Q: What does r²SCAN give for an O atom (bonded to 3 In; 3.14 Å from the defect) at an O vacancy (charge 0; the missing O was bonded to 2 In and 1 Zn; nearest metals In at 1.8 Å, Zn at 2.2 Å, In at 2.5 Å, Ga at 3.3 Å and In at 3.6 Å) in reduced-density amorphous InGaZnO4 (ρ = 4.75 g cm⁻³) (remark: such values missed their lab check; a learned potential made the glass; includes a lasting rearrangement of the glass)?
A: The ¹⁷O quadrupolar coupling constant C_Q is 5.61 MHz and the quadrupole asymmetry parameter η is 0.54.